Simulation summary

r²SCAN predicts that Pt5Al2O4 in P-3m1 has a calculated density of 13.82 g cm⁻³, an energy relative to competing phases of 27 meV atom⁻¹ and an electronic DOS g(E_F) of 0.30 per eV per atom.
r²SCAN predicts that WAlGe in Fdd2 has a calculated density of 10.52 g cm⁻³, an energy of cohesion of 5.20 eV atom⁻¹ and an electronic DOS g(E_F) of 0.45 per eV per atom.
r²SCAN gives KBa2CrMo2O9 in P-3m1 a calculated density of 6.19 g cm⁻³, an energy of cohesion of 5.58 eV atom⁻¹ and an electronic DOS g(E_F) of 0.121 per eV per atom.
r²SCAN predicts that SrSn2As2 in R-3m has a calculated density of 5.62 g cm⁻³, an energy relative to competing phases of -22 meV atom⁻¹, an energy of cohesion of 3.43 eV atom⁻¹ and an electronic DOS g(E_F) of 0.012 per eV per atom.
GGA-PBEsol predicts that Os4GaSi3 in P4/mmm has a calculated density of 14.74 g cm⁻³, an energy relative to competing phases of 37 meV atom⁻¹ and an electronic DOS g(E_F) of 0.36 per eV per atom.
r2SCAN+rVV10 predicts that TaOBr3 in C2/m has a calculated density of 5.62 g cm⁻³, an energy relative to competing phases of -8 meV atom⁻¹ and an energy of cohesion of 4.78 eV atom⁻¹.
r²SCAN predicts that TaAlC2 in I-42d has a calculated density of 7.29 g cm⁻³, an energy relative to competing phases of 344 meV atom⁻¹ and an energy of cohesion of 6.79 eV atom⁻¹.
r2SCAN+U predicts that Ti2VO4 in Fdd2 has a calculated density of 4.71 g cm⁻³ and an energy relative to competing phases of 49 meV atom⁻¹.
r²SCAN predicts that MgHf2N3 in P-3m1 has a calculated density of 10.35 g cm⁻³, an energy of cohesion of 6.54 eV atom⁻¹ and an electronic DOS g(E_F) of 0.156 per eV per atom.
GGA-PBEsol predicts that KNa5V2O2S6 in Pna21 has a calculated density of 2.28 g cm⁻³ and an energy relative to competing phases of 11 meV atom⁻¹.
Measurements on Sc2S3 (Fddd) find a cohesive energy of 5.71 eV per atom (heats of formation). Measurements on Sc2S3 (orthorhombic, Fddd) find a density of 2.96 g/cm³ (powder, x-ray diffraction). r²SCAN predicts that Sc2S3 in C2/m has a calculated density of 2.87 g cm⁻³, an energy relative to competing phases of 38 meV atom⁻¹ and an energy of cohesion of 5.54 eV atom⁻¹.
r2SCAN+U+rVV10 gives WSCl2 in C2/m a calculated density of 4.99 g cm⁻³ and an energy relative to competing phases of 97 meV atom⁻¹.
r²SCAN predicts that InGa2Al10Sb11As2 in C2 has a calculated density of 4.49 g cm⁻³, an energy relative to competing phases of 18 meV atom⁻¹ and an energy of cohesion of 3.29 eV atom⁻¹.
r²SCAN predicts that Li10ZnP4 in P-43m has a calculated density of 2.10 g cm⁻³, an energy relative to competing phases of 39 meV atom⁻¹ and an energy of cohesion of 2.78 eV atom⁻¹.
r²SCAN gives SrBi4Nb2O11Te in Pmc21 a calculated density of 7.90 g cm⁻³, an energy relative to competing phases of 4 meV atom⁻¹ and an energy of cohesion of 5.10 eV atom⁻¹.
r²SCAN predicts that SnGeTeSe in Cm has a calculated density of 5.82 g cm⁻³, an energy relative to competing phases of 52 meV atom⁻¹ and an energy of cohesion of 3.19 eV atom⁻¹.